According to DFT (PBEsol), C_i at the asymmetric 64° GB (8 -9 1 12)/(3 2 -5 -18), hcp Ru (rank 21 among 106 sites, lowest MLIP energy first, solute density 0.8 nm⁻²) (remark: not checked against measurements) has a segregation energy from its most stable site in bulk Ru (negative if bound) of -1.00 eV.